Computed values

amorphous In-Ga-Zn-O (In:Ga:Zn = 1:3:6), 7 In atoms, pristine, quenched model 8
functional: r2SCAN
remark: not checked against measurements; a learned potential made the glass
initial-state ΔBE(In 1s), avg. of the 6 atoms bonded to 5 O vs. avg. of all In: 0.07 eV